Calculated properties

With r2SCAN+rVV10 on r2SCAN geometries, we obtain for the recoil ejection of H from the surface of rearranged form of amorphous SiO2 with free OH, then modified (added HCl: 2.8 per nm²) (kick along the outward normal to the H atom and not to its ligands, which has 1 H-Cl bond to the surface or its ligands and lies 0.90 Å below the highest atom, 1.45 nm² cell at 0 K) (remark: not checked against measurements; a learned potential made the glass) a ΔE for removal of neutral H to infinity (all atoms frozen) of 4.68 eV.

With PBEsol on r2SCAN+rVV10 geometries, we obtain for a free-standing (100) film of 6 cation layers cut from polar orthorhombic (Pca21) ZrO2 (polar axis c, 1×2 cell, bare, doped with 2 In for Zr and 1 O vacancy per 51 Å² cell, dopants in the middle layers) (remark: not checked against measurements; the doped film is only metastable; includes a rearrangement of a face) an energy of solution per In ion, bixbyite In₂O₃ taken up, monoclinic ZrO₂ given off of 0.782 eV per In and an absolute change in vacuum-level offset upon doping of 0.22 eV.

Calculations on the (Ca(Ga) + Sc(Ga)) complex in wurtzite gallium nitride (charge 0, spin 1/2, about C1 symmetry, nucleus: Sc with 4 N at 2.01 to 2.08 Å, part of the defect, 4.9 Å from the atom with the most spin) with hybrid DFT (HSE06) (remark: transition-metal guests' couplings missed their lab check) yield a scandium-45 isotropic hyperfine constant of -0.05 MHz and a ⁴⁵Sc dipolar hyperfine coupling constant T (A_∥ = a_iso + 2T) of 0.13 MHz.

Calculations on an extra Ir atom in amorphous MgAl2O4 (charge -1, mean over cells' lowest sites) with DFT (r2SCAN) (remark: a learned potential made the glass) yield a Bader charge on the Ir atom of -1.10 e and a total magnetisation of 0.0 μB.

With r2SCAN+rVV10, we obtain for initially clean Au(100) after adsorption of 0.7 F atoms per nm² (1.34 nm² supercell) a back-bond scission count per cell of 0.

Calculations on AlCl₂* on Al/Ir-terminated IrAl(110) precovered with 11.7 F*/nm² (supercell area of 1.02 nm²) with RPBE//rev-vdW-DF2 (remark: the same calculation in rev-vdW-DF2 missed its lab check on clean surfaces; the surface itself rearranges; an adsorbed state may be short-lived; the layer has a lower arrangement that the search missed; may include a further rebuilding of the surface) yield an E_form (ref. Al(s), HCl(g), H₂(g)) of -3.75 eV.

With r2SCAN with a full core hole, we obtain for an O atom (of a hydroxyl; neighbours Zn at 1.94 Å (which has 4 O), Zn at 2.14 Å (5 O), Zn at 2.16 Å (4 O); H at 0.967 Å; 0.97 Å from the defect) at interstitial H (charge +1; as a hydroxyl; nearest metals Zn at 2.5 Å, Zn at 2.6 Å, Zn at 2.6 Å, Zn at 2.9 Å and Zn at 3.0 Å) in In-Ga-Zn oxide (amorphous, 1:1:2 metal atomic ratio) (spectral broadening 1 eV, measured ZnO peak used as the energy calibration standard) (remark: not checked against measurements; a learned potential made the glass; includes a lasting rearrangement of the glass) an O K-edge XANES peak height (absolute cross section, peak 1 of 3) of 1.58 Mb, an O K-edge absorption cross section at the 2nd of 3 peaks of 0.61 Mb and a photoabsorption cross-section σ at the 3rd of 3 O K-edge peaks of 0.54 Mb.

Calculations on O out-diffusion at the Si/Ti-terminated TiSi(210) surface (axes b < c < a, 1.0 O atoms/nm², from its most stable site up to 2.15 Å deep to that on the surface) with rev-vdW-DF2 (remark: not checked against measurements; a host atom moved far off its site) yield an overall electronic energy barrier (w/o ZPVE) of 0.66 eV, a shift in activation energy due to zero-point vibrations of 0 eV and a pre-exponential factor at 300 °C of 5e+12 s⁻¹.

Calculations on a C atom (in C2H4; bonded to 2 H and C, and to Ir of the surface; one of 2 alike) of the adsorbed product of the step Et* → CH2=CH2* + H* (earlier: Et is adsorbed alone) on clean Ir(111) (areal coverage of 0.98 per square nanometer) with RPBE ΔSCF on r2SCAN+rVV10 geometries (remark: the product may have lower forms) yield a binding energy of the C 1s photoemission line (zero at the Fermi level, calibrated using one measured line) of 283.06 eV.

With rev-vdW-DF2//r2SCAN+rVV10, we obtain for the reaction O-H* + HfCp(NMe2)3 → O-Hf(C5H5)(NMe2)2* + HNMe2 (first ligand exchange) on a-HfO₂ slab with a surface OH concentration of 6.7 per nm² (cell area 1.19 nm²) (remark: not checked against measurements; one patch of a glass that a learned potential made) a reaction energy with reactants and products at infinite separation of -1.68 eV, a reaction energy from isolated reactants to adsorbed products (before desorption) of -2.21 eV and a ΔE for desorption of the volatile product of 0.53 eV.

Calculations on a threefold-coordinated As with a dangling bond (bonded to one Al, one Ga and one In) near the interface of Al₂O₃ on As-terminated (001) In₀.₅Ga₀.₅As (1.1 Å into the In0.5Ga0.5As from interface 1, the upper As-terminated (001) face of In0.5Ga0.5As against Al2O3, total charge 0, reaction: As• + H2 → As-H + H) with DFT (r2SCAN) (remark: one path at one site in one model; not checked against measurements) yield a reaction energy for infinitely separated reactants and products of 1.83 eV.

With HISS, we obtain for missing O atom with H added, near the boundary of amorphous ZrO₂ on amorphous Al₂O₃ (at a depth of 1.9 Å in amorphous Al₂O₃ from interface 1) (remark: one site in one model; a lower structure may be missing; the passivant doesn't stay bonded at the defect; not checked against measurements) a binding energy of H relative to a free H atom (positive if bound), charge state +2 before and after binding of -0.31 eV.

With DFT (r2SCAN), we obtain for the (N(C) + N(C)) complex in 4H-silicon carbide (minimum-energy configuration at every charge state) (remark: not checked against measurements) an Ω_rel at q = 0 of -0.7 Å3, a rate of change of formation energy with (001) in-plane biaxial tensile strain at charge 0 of -60 meV/%, a strain sensitivity of the defect formation energy under [100] uniaxial tensile stress, signed minimum over orientations (q = 0) of -61 meV/% and a highest slope of formation energy vs. tensile strain among defect orientations, uniaxial stress along [100], charge 0 of 50 meV/%.

With HISS + one-dimensional multiphonon theory with HSE06 coupling, we obtain for the point defect N(O) in rutile germanium dioxide (spin magnetic moments of 1 and 0 μB in charge states +4 and +3, respectively, metastable in charge state +3) (remark: it has rearranged away from the named sites; the same atoms are lower as another defect; one charge is never the lowest (negative U); other routes probably dominate; depends on where the coupling is taken; such values missed their lab check badly, and real capture can be far faster) an electron capture cross section by direct multiphonon emission at room temperature for the defect in charge state +4 of 1.4e-18 cm².

With DFT (PBEsol), we obtain for the band of the C-C stretch of CH3 bonded to C (mixed with the rock of CH3 bonded to C; skeletal bend at C bonded to three C and N; the highest in wavenumber of 3 such; 2 modes per cell) at the reacting site before the step O-H* + O-SiH2(NHtBu)* → (O)2SiH2* + tBuNH2 (earlier: SiH2(NHtBu)2 binds at O-H and loses NHtBu as tBuNH2) on amorphous InGaZnO₄ slab bearing 6.9 OH per square nanometer of surface (1.2 nm² surface cell) (remark: not checked against measurements; one small patch, and a learned potential made the glass) an integrated IR absorption intensity per cell, polarised along the surface normal of 3.0 km/mol.

With DFT (PBEsol), we obtain for a single Pd adatom on Al(100) (remark: the same calculation in r2SCAN+rVV10 missed its lab check on barriers; the adatom is partly embedded, or the surface buckles under it) a ΔE_hop, easy direction of 1.513 eV.

With unimolecular rate theory on ωB97M(2)//PBE0-D3(BJ), we obtain for gaseous CH2CCHCHCHCCH (10 Pa in 100 Pa of N2) (remark: the same calculation in ωB97M-V missed its lab check on main-group rates; faster routes may be missing) a log10 of the upper limit to the total single-step unimolecular decomposition rate in s⁻¹ at 100 °C of -31.2, a log10 of the upper limit to the total single-step unimolecular decomposition rate in s⁻¹ at 200 °C of -21.0, a log10 of the upper limit to the total single-step unimolecular decomposition rate in s⁻¹ at 300 °C of -14.4, a log10 of the upper limit to the total single-step unimolecular decomposition rate in s⁻¹ at 400 °C of -9.7 and a T at which k_uni,max = 0.01 s⁻¹ (upper bound, all one-step unimolecular decomposition channels) of 670 °C.

Calculations on C on Ga's site near the interface of Si3N4 on the polar faces of GaN (0.5 Å into the GaN from interface 1, the Ga face, (0001), of GaN against Si3N4) with DFT (r2SCAN) (remark: one site in one model; includes a wider rearrangement of the stack; the same calculation in HSE06 missed its lab check) yield a (+1/-1) charge transition level above the VBM of GaN of 2.33 eV.

With DFT (LDA), we obtain for polar orthorhombic (Pca21) HfO2 with Sc on 6.25% of the cation sites and Mo on 3.12% of the cation sites (stress-free, one quasi-random Hf29Sc2MoO64 cell, uniform polarization reversal with oxygen crossing the cation planes, through Pbcm) (remark: not checked against measurements) a polarisation switching barrier of 158.5 meV per formula unit, an energy of the switched state relative to the initial state, with the dopant sites unchanged of 1.4 meV per formula unit and a switched charge density along c divided by two (P_s) of 67.7 μC/cm2.

With hybrid DFT (HSE06), we obtain for the (La(Hf) + Si(Hf)) complex in hafnium silicate (HfSiO₄) in I4₁/amd (minimum-energy configuration at every charge state) (remark: the supercell may bias an open shell's anisotropy; not checked against measurements) a lowest of the three principal elastic dipole components, charge -2, Fermi level pinned to the VBM (positive = lattice dilation) of 26.8 eV, an intermediate principal value of the force dipole tensor (elastic dipole, positive for dilation of the crystal) in the -2 charge state, E_F at the valence band top of 31.5 eV and a maximum eigenvalue of the elastic dipole tensor P_ij for q = -2 and E_F = E_VBM (positive = expansive) of 33.2 eV.

With RPBE on rescaled r2SCAN geometries, we obtain for the Mg_Cu–Mg_Cu defect pair in copper (Cu) in Fm3̄m (supercell of 108 sites, pair distance 3.54 Å, ideal sites 3.57 Å apart, 4 shared host neighbours) (remark: the same calculation in r2SCAN missed its lab check on indium's pairs in Cu and Ag) a pair binding energy (positive when binding is favorable) of 0.027 eV.

With r2SCAN with semicore states, we obtain for an O atom (bonded to 1 In and 3 Zn at 1.92 to 2.21 Å) in In-Ga-Zn oxide (amorphous, 1:3:6 metal atomic ratio) (quenched structure 5, no defects) (remark: such values missed their lab check; a learned potential made the glass) an oxygen-17 quadrupolar coupling C_Q of 1.86 MHz.

With hybrid DFT (HSE06), we obtain for oxygen interstitial near the interface between orthorhombic Hf₀.₅Zr₀.₅O₂(100) and amorphous Al₂O₃ (depth of 2.4 Å in amorphous Al₂O₃ from interface 1, 4 Al neighbor(s) in charge state 0, 3 Al neighbor(s) in charge state -2) (remark: one site in one model) a net spin moment, q = -2 of 0.00 μB, a d(O–Al), shortest bond of the O atom, q = -2 of 1.735 Å and an IAO charge of the O atom, charge state -2 of -0.92 e.

With rev-vdW-DF2, we obtain for an ordered monolayer of the carboxylic acid C12H24O2 (R-COOH → RCOO* + H*, R = undecyl, H* on a surface anion) on uncovered (101̄0) surface of hexagonal wurtzite-type ZnO (3.98 molecules/nm², 2 per cell) (remark: this kind of calculation missed its lab check; such tilts were far too large) a mean θ_tilt (tail axis to surface normal) of 46.5 deg.

Calculations on the reaction Ga(CH3)3(g) → Ga(CH3)2* + CH3* (dissociative adsorption) at two atoms of one trimer (bare As and bare As) on InAs(111)B-2×2 free of foreign adsorbates (1.92 nm² supercell) with RPBE//r2SCAN+rVV10 (remark: not checked against measurements; other bonds change too) yield a reaction energy relative to the separated reactants of 1.13 eV.

Calculations on a C atom (in C6MoO5; bonded to O and Mo; C-O 1.18 Å, C-Mo 2.02 Å) of reacted Mo(CO)6 (split into C6MoO5 (on Si and Ti) and O (on Si and Ti)) on clean C54-TiSi₂(001) (areal coverage of 0.64 per square nanometer) with r2SCAN+rVV10 (remark: the thin slab distorts; the surface is metastable, as it has a lower form; other products may be lower) yield a Δz above the uppermost heavy atom of the adsorbate-free surface of 2.6 Å.

With hybrid DFT (HSE06), we obtain for the (Ge(C) + N(C)) complex in carbon (C) in Fd3̄m (minimum-energy configuration at every charge state) a lowest principal elastic dipole moment at charge 0 (positive sign: defect expands the lattice) of 25.1 eV, a middle principal value of the elastic dipole tensor P_ij at q = 0 (positive = expands the crystal) of 30.0 eV and a P_1 in the 0 charge state (elastic dipole principal values ordered P_1 ≥ P_2 ≥ P_3, positive for dilatation of the crystal) of 52.1 eV.

Calculations on a Si atom (in H2ISi; bonded to 2 H and I, and to O of the surface) of reacted SiH2I2 (split into H2ISi (on O) and I (on Ti)) on hydroxyl-covered anatase TiO₂(001) with a terminal OH density of 4.7 × 10¹⁴ cm⁻² (areal coverage of 0.78 per square nanometer) with PBEsol ΔSCF on r2SCAN+rVV10 geometries (remark: its lab check passed, but had no case like this; the real surface's full reconstruction is left out; other products may be lower) yield a Si 2p3/2 core-level binding energy (CLBE, from the surface's pre-adsorption vacuum level, aligned to one measured peak) of 106.62 eV.

Calculations on W_Ga with added H near the a-Al₂O₃/a-InGa₃Zn₂O₈ interface (at a depth of 6.4 Å in amorphous InGa₃Zn₂O₈ from interface 1) with HISS (remark: one site in one model; includes a wider rearrangement of the stack; an unsure charge correction; not checked against measurements) yield an ε(+4/+3) − E_VBM, a-InGa₃Zn₂O₈ of 2.71 eV.

With LAK with a full core hole on r2SCAN geometries, we obtain for an O atom (neighbours Ga at 1.81 Å (which has 5 O), Ga at 1.84 Å (4 O), Zn at 2.06 Å (4 O)) in a-Ga-Zn-O (cation ratio Ga:Zn = 1:1) (undefected host, quenched structure no. 3, broadening width 1 eV, energies corrected to reproduce the experimental peak in ZnO) (remark: such values missed their lab check; a learned potential made the glass) an O K-edge onset energy (σ = 0.25 Mb) of 532.40 eV, an O K-edge absorption centroid position in the 528–548 eV window of 538.78 eV, a photon energy of the 1st of 3 absorption maxima at the oxygen K edge of 534.7 eV, a position of the 2nd of 3 oxygen K-edge absorption peaks of 537.7 eV and an O K-edge XANES peak position (peak 3 of 3) of 546.5 eV.

With r2SCAN+rVV10, we obtain for a loss peak (mostly the umbrella of CH3 bonded to Si) in the infrared difference spectrum (after less before, reacting groups only, field normal to the surface, 20 cm-1 line width) of the step O-SiMe3* + ZnEt2 → O-ZnEt* + SiMe3Et (earlier: SiMe3(NMe2) binds at O-H and loses NMe2 as HNMe2) on hydroxylated (0001) surface of α-Al₂O₃ at a bridging OH coverage of 15.3 nm⁻² (1.4 nm² surface cell) (remark: not checked against measurements; the product may have lower forms) an IR int. loss (normalized per cell, height-matched single line) of 28 km/mol.

With RPBE on rescaled PBEsol geometries, we obtain for the open step along [11-2] on the (111) surface of Ni in Fm-3m (unreconstructed, one layer high, from the vicinal (132) surface with terraces 4.9 Å wide) (remark: such dipoles came out smaller than the few measured ones) a step dipole per period along the edge (positive values lower the work function) of 0.273 D.